{"formula": "gaseous Cr(C6H6)(CO)3", "xc": "PBE0-D3(BJ)", "shortest center-to-ligand Cr-C distance [Å]": 1.833, "longest chromium-carbon distance from centre to ligand [Å]": 2.188, "q_IAO of the central Cr [e]": 0.44, "Bader charge of the central Cr atom [e]": 1.09}
{"formula": "gaseous Cr(CO)5(py)", "case": "py: pyridine", "xc": "PBE0-D3(BJ)", "shortest center-to-ligand Cr-C distance [Å]": 1.837, "longest chromium-carbon distance from centre to ligand [Å]": 1.884, "Cr-N bond length (central atom to ligand) [Å]": 2.153, "q_IAO of the central Cr [e]": 0.36, "Bader charge of the central Cr atom [e]": 1.20}
{"formula": "gaseous Cr(CO)3", "case": "name: tricarbonylchromium", "xc": "ωB97X-D3(BJ)", "remark": "a ground state's spin is unsure", "shortest distance from the central chromium atom to a ligand carbon atom [Å]": 1.959, "largest Cr–C separation between centre and ligand [Å]": 1.989, "min ∠C-Cr-C [deg]": 102, "largest ∠C–Cr–C [deg]": 155}